Si, boron–sulfur defect pair (BSi–SSi), charge 0, spin 1/2, about C3v symmetry, nucleus: Si with 4 Si at 2.35 to 2.36 Å, 3.41 Å from the atom with the most spin, mean of 3 alike
functional: HSE06
remark: probably depends on the cell's size; the isotropic part lacks core polarization
eigenvalue of A(²⁹Si) closest to zero: -33.0 MHz
²⁹Si A-tensor principal component of second-largest magnitude: -35.1 MHz
²⁹Si A-tensor eigenvalue of greatest magnitude: -39.4 MHz